Simulation summary

According to ωB97M-V//r²SCAN+rVV10, the reaction O-[C5H13O2Si]* + Ru(EtCp)(dmpd) → O-Ru(EtCp)* + [C5H13O2Si]dmpd (Ru(EtCp)(dmpd) = (2,4-dimethylpentadienyl)(ethylcyclopentadienyl)ruthenium) at a full inhibitor layer of trimethoxy(propyl)silane (bound by Si(nPr)(OMe)3 + H* → SiC5H13O2* + CH4O; 2.8 per nm²), less one molecule per cell, on a-SiO₂ with a surface OH coverage of 4.1 per nm² (1.45 nm² cell) (remark: not checked against measurements; a higher saddle may lie on the way; from a constrained structure, not a true saddle; one patch of a glass that a learned potential made; the slab has a lower form) has an energy of the transition state with respect to the separated reactants of 1.95 eV and an activation barrier relative to the adsorbed state of 3.01 eV.